Simulation summary

* LiMnPO4 (Pnma): PBE0 high-frequency dielectric constant 2.78
* Cs2Sb (Pnma): MS2 heat of formation -0.46 eV per atom